DFT results

(211) InZnTi2 surface (P4/mmm) by r²SCAN -> surface formation energy 1.69 J m-2